Computed values

## a-Si₃N₄ with 4.3 NH₂/nm² and 4.3 NH/nm², reaction N-H* + Ru(tmm)(CO)3 → N-Ru(CO)3(tmm·H)* (Ru(tmm)(CO)3 = tricarbonyl(trimethylenemethane)ruthenium) at a full inhibitor layer of benzenethiol (bound by PhSH + NH2* → C6H5S* + NH3; 3.4 per nm²), less one molecule per cell,, 1.16 nm² cell
rev-vdW-DF2//r2SCAN+rVV10 results
remark: not checked against measurements; its edge-sharing tetrahedra may be unusually reactive; one patch of a glass that a learned potential made; the slab has a lower form
apparent activation energy relative to the separated reactants: 1.02 eV
activation barrier relative to the adsorbed state: 1.48 eV
shift of the transition-state energy by the inhibitor, inhibited less uninhibited surface, each at its best site: 0.63 eV
ΔE_r for forming the adsorbed products from the non-interacting reactants: 0.32 eV

## a-HfO₂ slab with 6.7 surface OH per nm², reaction O-H* + Ru(tmm)(CO)3 → O-Ru(CO)3(tmm·H)* (Ru(tmm)(CO)3 = tricarbonyl(trimethylenemethane)ruthenium) at a full inhibitor layer of (dimethylamino)trimethylsilane (bound by SiMe3(NMe2) + H* → SiC3H9* + C2H7N; 2.5 per nm²), less one molecule per cell,, 1.19 nm² cell
rev-vdW-DF2//r2SCAN+rVV10 results
remark: not checked against measurements; one patch of a glass that a learned potential made
apparent activation energy relative to the separated reactants: 1.26 eV
activation barrier relative to the adsorbed state: 1.93 eV
shift of the transition-state energy by the inhibitor, inhibited less uninhibited surface, each at its best site: 0.73 eV
ΔE_r for forming the adsorbed products from the non-interacting reactants: 0.08 eV

## bare Ru(0001), reaction Ru(EtCp)(dmpd) → C14H19Ru* + H* (by C-H scission; Ru(EtCp)(dmpd) = (2,4-dimethylpentadienyl)(ethylcyclopentadienyl)ruthenium) at a full inhibitor layer of (dimethylamino)trimethylsilane (bound by SiMe3(NMe2) → SiC5H14N* + ½ H2; 1.9 per nm²), less one molecule per cell,, 1.57 nm² cell
rev-vdW-DF2//r2SCAN+rVV10 results
remark: not checked against measurements; an unconfirmed saddle
apparent activation energy relative to the separated reactants: -1.04 eV
activation barrier relative to the adsorbed state: 0.05 eV
shift of the transition-state energy by the inhibitor, inhibited less uninhibited surface, each at its best site: 0.12 eV

## a-Al₂O₃ slab with 7.2 surface OH per nm², reaction [C4H12NSi]* + Mo(MeCp)(CO)2(NO) → [C4H12NSi]Mo(MeCp)(CO)(NO)* + CO (Mo(MeCp)(CO)2(NO) = dicarbonyl(methylcyclopentadienyl)(nitrosyl)molybdenum) at a full inhibitor layer of bis(dimethylamino)dimethylsilane (bound by SiMe2(NMe2)2 + H* → SiC4H12N* + C2H7N; 1.8 per nm²), 1.11 nm² cell
HSE06-D3(BJ)//r2SCAN+rVV10 results
remark: not checked against measurements; an unconfirmed saddle; one patch of a glass that a learned potential made; the slab has a lower form
apparent activation energy relative to the separated reactants: 1.42 eV
activation barrier relative to the adsorbed state: 2.09 eV